Computed values

* orthorhombic WTe2: vdW-DF2 density of states N(E) averaged over approximately E_F ± 0.4 eV 0.289 states/eV per atom
* body-centered cubic Sr: r2SCAN meta-GGA density of states N(E) averaged over approximately E_F ± 0.4 eV 1.359 states/eV per atom, C11 10.46 GPa, C12 10.54 GPa, C44 10.56 GPa
* WGeSi (Fmm2, no. 42): DFT-LDA density of states N(E) averaged over approximately E_F ± 0.4 eV 0.215 states/eV per atom
* HfTaCN (R3m, no. 160), V_Ta^0, 28-atom cell: DFT-LDA density of states N(E) averaged over approximately E_F ± 0.4 eV 0.222 states/eV per atom
* Zr4CN3 (C2/m, no. 12), S_N (site 2 of 2), 8.33% S: DFT-LDA (remark: doubtful: the average over energy may be far from the value at the Fermi level itself, and can even change the other way) density of states N(E) averaged over approximately E_F ± 0.4 eV 0.285 states/eV per atom
* SnMgTiTe4, neutral Ti vacancy in a sheet, 28-atom cell: WC density of states N(E) averaged over approximately E_F ± 0.4 eV 0.425 states/eV per atom
* ordered Al0.5In0.5 (P4/mmm, no. 123): PBE+D3(BJ) density of states N(E) averaged over approximately E_F ± 0.4 eV 0.430 states/eV per atom, isotropically averaged Drude plasma energy 11.88 eV, free-carrier plasma energy in the ab plane 11.44 eV, bare c-axis plasma frequency ω_p,c 12.72 eV, bulk resistivity × MFP, directional mean 5.699 10⁻¹⁶ Ω m², in-plane ρ_0 × λ (⊥ c) 6.076 10⁻¹⁶ Ω m²
* Cd4S3O (Pm-3m, no. 221): RPBE (remark: doubtful) density of states N(E) averaged over approximately E_F ± 0.4 eV 0.057 states/eV per atom
* CrB (Cmcm): r2SCAN meta-GGA density of states N(E) averaged over approximately E_F ± 0.4 eV 0.625 states/eV per atom
* LiIn3 (Pm-3m, no. 221), Ge_In, 1 in 24: r2SCAN meta-GGA density of states N(E) averaged over approximately E_F ± 0.4 eV 0.353 states/eV per atom
* NbW2MoSe8 (P3m1): GFN1-xTB (tight binding) density of states N(E) averaged over approximately E_F ± 0.4 eV 0.297 states/eV per atom
* PdNiSi (P-62m, no. 189), Ge_Si (next to 3 Ni and 6 Pd), 16.7% Ge: SCAN density of states N(E) averaged over approximately E_F ± 0.4 eV 0.261 states/eV per atom
* RhCo3Ni4Al8 (P4/mmm), Cd substituting for Al (site 1 of 4), 12.5% Cd: DFT (PBE) density of states N(E) averaged over approximately E_F ± 0.4 eV 0.504 states/eV per atom
* TaMoN (P4/nmm, no. 129), O_N, 1 in 8: DFT-LDA density of states N(E) averaged over approximately E_F ± 0.4 eV 0.285 states/eV per atom
* ScIrAs (P-62m, no. 189), S_As (next to 6 Ir and 3 Sc), 11.1% S: r2SCAN+rVV10 density of states N(E) averaged over approximately E_F ± 0.4 eV 0.373 states/eV per atom
* Ti3VSi8 (C222), Ta substituting for Ti (site 2 of 2), 1 in 6: r2SCAN meta-GGA density of states N(E) averaged over approximately E_F ± 0.4 eV 0.288 states/eV per atom
* LiMg2Pt (R-3m, no. 166), Mg_Pt^0, under +2% of biaxial strain in the (111) plane, 32-atom cell: WC density of states N(E) averaged over approximately E_F ± 0.4 eV 0.361 states/eV per atom
* RuCuAl4 (R-3m, no. 166), V_Ru^0, 24-atom cell: DFT (PBEsol) density of states N(E) averaged over approximately E_F ± 0.4 eV 0.391 states/eV per atom
* Ba3SrCo4O12 (Pm, no. 6), Fe_Co (site 1 of 4), 25% Fe: DFT-LDA density of states N(E) averaged over approximately E_F ± 0.4 eV 0.398 states/eV per atom, spin polarisation near the Fermi level -53.80 %, total magnetization of the cell 5.055 μB, maximum spin magnetic moment on a single atom 1.882 μB
* VTa2NbC4 (Pmm2), neutral V vacancy, 32-atom cell: DFT (PBEsol) density of states N(E) averaged over approximately E_F ± 0.4 eV 0.367 states/eV per atom
* hcp Hf (P63/mmc, no. 194), Ta_Hf, 1 in 36: DFT (PBE) density of states N(E) averaged over approximately E_F ± 0.4 eV 0.861 states/eV per atom
* Ta3TiC4 (P4/mmm, no. 123), V_Ti^0, 32-atom cell: DFT (PBEsol) density of states N(E) averaged over approximately E_F ± 0.4 eV 0.254 states/eV per atom
* MgW (Cmmm, no. 65), Ag_Mg, under -1% of biaxial strain in the (010) plane, 1 in 18: r2SCAN meta-GGA density of states N(E) averaged over approximately E_F ± 0.4 eV 0.529 states/eV per atom
* FeI3 (P-31m), neutral Fe vacancy, 24-atom cell: rev-vdW-DF2 density of states N(E) averaged over approximately E_F ± 0.4 eV 1.106 states/eV per atom, spin polarisation near the Fermi level -26.70 %, total magnetization of the cell 11.17 μB, maximum spin magnetic moment on a single atom 2.824 μB